DFT results

- V3Ir in Fm-3m, (110) slab, 4.2 Å film: HISS+SOC (remark: doubtful: it includes the strain energy of another functional's geometry) surface energy 3.1 J/m2
- Hf2ZrCo3 in P4/mmm, (110) slab, 8.8 Å film: DFT (PBEsol) surface energy 1.8 J/m2
- Ti2NbZn3 in P4/mmm, (110) slab, 4.0 Å film: DFT-LDA (remark: doubtful: it includes the strain energy of another functional's geometry) surface energy 2.0 J/m2
- LaInO3 in P21/m, (010) surface, 4.1 Å film: HSE06 hybrid DFT surface energy 0.8 J/m2
- Ba5Ga in P4/mmm, (110) slab, 11.7 Å film: DFT-LDA (remark: doubtful: it includes the strain energy of another functional's geometry) surface energy 0.6 J/m2
- MgAg2Cu in I4/mmm, (100) slab, 6.0 Å film: r2SCAN meta-GGA surface energy 1.1 J/m2
- BaCa2P2 in P-3m1, (10-11) slab, 7.2 Å film: vdW-DF2 (remark: doubtful: it includes the strain energy of another functional's geometry) surface energy 0.5 J/m2
- Zr3FeN in Cmcm, (110) slab, 12.5 Å film: SG4 (remark: doubtful: it includes the strain energy of another functional's geometry) surface energy 2.2 J/m2
- In2AlTe4 in I-42m, (101) slab, 5.7 Å film: r2SCAN meta-GGA surface energy 0.2 J/m2
- Ge2SnTe4 in C2/m, (110) surface, 15.5 Å film: optB86b-vdW (remark: doubtful: it includes the strain energy of another functional's geometry) surface energy 0.4 J/m2
- IrPtGe2 in P21/m, (010) slab, 5.5 Å film: PET-MAD-S 1.6 (machine-learned potential) surface energy 1.5 J/m2
- InAlPAs in Cm, (010) slab, 4.1 Å film: DFT (PBEsol) surface energy 0.6 J/m2
- CuZnOS in P3m1, (11-20) slab, 6.6 Å film: DFT (PBEsol) surface energy 0.6 J/m2
- Zr5Mo in P4/mmm, (110) slab, 7.0 Å film: r²SCAN+SOC surface energy 1.6 J/m2
- RuPS in P21/c, (100) slab, 5.3 Å film: r2SCAN meta-GGA surface energy 1.3 J/m2
- Ni2HfGe2 in P4/nmm, (100) slab, 5.6 Å film: SevenNet-0 (machine-learned potential) surface energy 1.2 J/m2
- TiMoN in I41md, (110) slab, 5.9 Å film: DFT (PBEsol) surface energy 3.0 J/m2
- Mg6Ir2Rh in P-3m1, (0001) slab, 8.4 Å film: HSE06 hybrid DFT (remark: doubtful: it includes the strain energy of another functional's geometry) surface energy 1.2 J/m2
- NiAu3 in P4/mmm, (110) slab, 4.1 Å film: r2SCAN meta-GGA (remark: doubtful) surface energy 1.2 J/m2
- MoCoNi2Si5 in Imm2, (100) slab, 3.8 Å film: SevenNet-0 (machine-learned potential) surface energy 1.4 J/m2
- BaMgAl2Si in Imm2, (010) slab, 9.2 Å film: HISS (remark: doubtful: it includes the strain energy of another functional's geometry) surface energy 0.9 J/m2
- MgPb4Se5 in C2/m, (100) slab, 18.3 Å film: r2SCAN meta-GGA surface energy 0.4 J/m2
- LuPd2Si in Pnma, (100) slab, 3.6 Å film: DFT (PBEsol) surface energy 1.8 J/m2
- Hf2TaSi2 in P4/mbm, (100) slab, 6.8 Å film: HSE06 hybrid DFT (remark: doubtful: it includes the strain energy of another functional's geometry) surface energy 2.9 J/m2
- KCuTe in P63/mmc, (11-20) surface, 6.6 Å film: DFT-LDA (remark: doubtful: it includes the strain energy of another functional's geometry) surface energy 0.5 J/m2
- BaPd2Sn2 in P4/nmm, (100) slab, 7.1 Å film: HSE06 hybrid DFT (remark: doubtful: it includes the strain energy of another functional's geometry) surface energy 0.8 J/m2
- In2Al in Fddd, (010) slab, 9.7 Å film: r²SCAN+rVV10 (remark: doubtful: it includes the strain energy of another functional's geometry) surface energy 0.7 J/m2
- Ti4RuFe3 in P4/mmm, (110) slab, 4.2 Å film: SevenNet-0 (machine-learned potential) surface energy 1.7 J/m2
- MgLaY in I4mm, (100) surface, 9.4 Å film: HSE06 hybrid DFT (remark: doubtful: it includes the strain energy of another functional's geometry) surface energy 0.8 J/m2
- Ta3W2Mo2 in P-1, (010) slab, 17.9 Å film: vdW-DF3-opt1 (remark: doubtful: it includes the strain energy of another functional's geometry) surface energy 3.5 J/m2
- InGa3N2As2 in Cm, (010) surface, 9.0 Å film: DFT (PBEsol) surface energy -0.1 J/m2
- chalcopyrite CuBSe2, (110) slab, 5.6 Å film: WC (remark: doubtful: it includes the strain energy of another functional's geometry) surface energy 0.4 J/m2